DFT results

compound & symmetry & functional & remark & highest Γ-point phonon frequency [1/cm] \\
\hline
SnSi7 & R3 & GFN1-xTB (tight binding) & without LO-TO splitting & 463 \\